First-principles data

Ti$_2$O(01$\bar{1}$1) on a SrTiO$_3$(110) substrate
functional: r2SCAN+rVV10
minimum interfacial distance: 1.89 angstrom
interface dipole barrier: -0.267 eV

ThNi4Al [Cmmm], (201) surface, no spin
functional: DFT (r2SCAN)
workfunction: 3.84 eV